Simulation summary

| crystal | system | functional | remark | result |
|---|---|---|---|---|
| vacuum-separated Hf<sub>0.5</sub>Zr<sub>0.5</sub>O<sub>2</sub> (111) slab containing 5 cation planes and constructed from the non-centrosymmetric orthorhombic structure (space group Pca2_1) | polar axis c, Hf and Zr in alternate planes, with 1 × (3 O replaced by 2 N) on each face per 45 Å² cell | r2SCAN+rVV10 | not checked against measurements | mean bond length of O bound to 4 cations (at the polarization's negative face) 2.16 Å; mean Bader charge of O bound to 4 cations (at the polarization's negative face) -1.35 e |
| slab model of the monoclinic HfO<sub>2</sub> (-111) surface (P21/c, free-standing, 5 cation layers) | 1 × 3 O removed and 1 × 2 N added per 44 Å² of each surface | r2SCAN+rVV10 | not checked against measurements | mean bond length of O bound to 4 cations (at the surface) 2.18 Å; mean Bader charge of O bound to 4 cations (at the surface) -1.35 e |
| substrate-free ZrO<sub>2</sub> film 3 cation layers thick, cut parallel to the (101) plane of the tetragonal P42/nmc crystal | (a, b, c) = (3.6, 3.6, 5.2) Å for indexing, 2:1 F-for-O exchange on both faces, 4 O replaced per face per 45 Å² cell | r2SCAN+rVV10 | not checked against measurements; it may have no barrier to the lower form; only metastable | mean bond length of O bound to 4 cations (at the surface) 2.21 Å; mean Bader charge of O bound to 4 cations (at the surface) -1.37 e |